Calculated properties

formula; space group; system; functional; result
Zr₂Rh₂BiSb; R3m; uniaxial strain ∥ [0001]: +1.5%; PW91; computed minimum direct band gap 1.395 eV
Sr2Zr2Sb3Cl3; Amm2; on the lattice of Sr2Zr2As3Cl3; PBE; "mean nearest-neighbour distance 2.786 Å; average distance from the Sb site to its first coordination shell 2.784 Å"